Computed values

Task: estimate the r2SCAN ΔSCF result for an In atom (neighbours O at 2.15, 2.23, 2.25, 2.30 and 2.47 Å; H at 1.75 Å; nearest metal Zn at 2.96 Å; 1.75 Å from the defect) at interstitial H (charge -1; as H on metal; nearest metals In at 1.7 Å, Ga at 2.7 Å, Zn at 3.0 Å, Zn at 3.3 Å and Ga at 3.5 Å) in amorphous InGaZnO4 with a low mass density of 5.24 g cm⁻³ (remark: not checked against measurements; a learned potential made the glass; usually not the lowest form at this charge; without the cell's charged background, about 0.2 eV higher per unit of positive charge).
Answer: In 3d XPS binding energy shift vs. the mean over In atoms in the defect-free film -0.12 eV